Computed values

Compound & Functional & d$_{NN}$(V) at the step foot [Å] & net Bader charge at the bottom of the step [e] & Hirshfeld local magnetic moment magnitude at the bottom of the step [μ_B] \\
\hline
lone Al adatom at a step of V(110) whose edge runs along a close-packed row & GGA-PBEsol & 2.58 & -0.05 & 0.00 \\